DFT results

A surface O atom (bonded to H and Zn, and to Si of the adsorbate; donating an H bond to O; 0.1 Å above the adsorbate-free surface's top heavy atom) beside reacted SiH2I2 (split into SiH2 (on O), I (on Zn) and I (on In)) on amorphous InGaZnO4 with 6.9 OH per nm² (coverage 0.86 per nm²) was studied in r²SCAN+rVV10 (remark: one small patch, and a learned potential made the glass; the surface is metastable, as it has a lower form; other products may be lower), where its O–H bond length equals 1.03 Å, its O–Zn bond length equals 2.01 Å, its surface–adsorbate O–Si bond length equals 1.68 Å and its d(H···O) of the donated H-bond equals 1.54 Å.

An ordered monolayer of the phosphonic acid C8H19O3P (R-PO(OH)2 → RPO3* + H2, R = octyl) on clean Co(0001) single-crystal surface (molecules packed at 3.17 per nm², 1 to a cell) was studied in r²SCAN+rVV10 on rev-vdW-DF2 geometries (remark: not checked against measurements; uncertain by about 0.2 μB), where its coating-induced spin moment change of the ferromagnetic slab equals 0.8 μB per molecule.

Ti on Zn's site in wurtzite ZnO [P63mc] was studied in DD-RSH-CAM (remark: this method missed its lab check on levels), where its E_ZPL (hole capture, initial charge +1) equals 3.56 eV, its E_rel (h⁺ capture at q = +1) equals 1.36 eV, its mean energy of the phonons coupled to hole capture by a centre of charge +1 equals 76 meV, its lower limit on the Huang–Rhys factor for hole capture by a center of charge +1 equals 17.9, its classical barrier height Eb for nonradiative h⁺ capture at q = +1 equals 0.89 eV and its luminescence peak if a centre of charge +1 captures a hole radiatively equals 2.20 eV.

Within r²SCAN+rVV10, the reaction CHO2* + H2O → HCOOH + OH* at a full inhibitor layer of HCOOH (bound by HCOOH + OH* → CHO2* + H2O; 4.1 per nm²) on amorphous SiO2 with 4.1 OH per nm² (1.45 nm² cell) (remark: this method missed its lab check on layers' densities and losses; one patch of a glass that a learned potential made; the reference surface relaxed to a lower form; the slab has a lower form) is found to have an activation barrier from the adsorbed state of 0.22 eV, a transition-state energy relative to the separated reactants of -0.33 eV, a reaction energy from the separated reactants to the adsorbed products of -0.84 eV, a reaction energy including product desorption, relative to the separated reactants of -0.29 eV and an energy of desorption of the volatile product of 0.54 eV.

the initially clean β-Si3N4(10-10) surface after adsorption of 3.0 HF molecules per nm² (1.32 nm² slab cell) was studied in r²SCAN+rVV10 (remark: a rebuilt layer, which a real surface needn't reach), where its N_broken (back bonds, per cell) equals 3.

Within r²SCAN+rVV10, the P21/c monoclinic phase of HfO2 with Gd dopants at 6.25% of cation sites and charge-neutralizing O vacancies at 1.56% of sites (epitaxially strained to the (001) plane of the polar phase at 0% biaxial strain, in its own lowest-energy orientation, single Hf30Gd2O63 SQS) is found to have a theoretical density of 10.029 g/cm^3 and an ω_eff of the polar phonons of 343 cm⁻¹.

The reaction MoCl5 → MoCl5* (between the inhibitors) at a full inhibitor layer of bis(dimethylamino)dimethylsilane (bound by SiMe2(NMe2)2 + H* → SiC4H12N* + C2H7N; 1.8 per nm²) on amorphous Al2O3 film surface with an areal OH density of 7.2/nm² (in-plane cell area 1.11 nm²) was studied in optB88-vdW//r²SCAN+rVV10 (remark: not checked against measurements; one patch of a glass that a learned potential made; the slab has a lower form; the top may be a constrained point on the way into the layer), where its transition-state energy relative to the separated reactants equals -0.63 eV and its activation barrier from the adsorbed state equals 0.21 eV.

The reaction SiH2Cl2(g) → SiH2Cl* + Cl* (dissociative adsorption; the two halves go to the two atoms of one dimer) at whichever two nearby dimer atoms give the lowest path (bare Si and bare Si) on clean silicon (001) 2×1 surface under an equibiaxial in-plane strain of −3.0% (in-plane supercell area 2.22 nm²) was studied in transition-state theory on HSE06-D3(BJ)//r²SCAN+rVV10 (remark: r2SCAN+rVV10 missed its lab check on barriers), where its log rate (base 10, s⁻¹ per free site) with the gas at 1 Torr as the initial state, at 400 °C equals 4.1, its log rate (base 10, s⁻¹ per free site) with the gas at 1 Torr as the initial state, at 600 °C equals 3.5, its log rate (base 10, s⁻¹ per free site) with the gas at 1 Torr as the initial state, at 800 °C equals 3.1, its log rate (base 10, s⁻¹ per free site) with the gas at 1 Torr as the initial state, at 1000 °C equals 2.9, its log10[k(400 °C)/s⁻¹], starting from the adsorbed state equals 11.0 and its log10[k(600 °C)/s⁻¹], starting from the adsorbed state equals 11.2.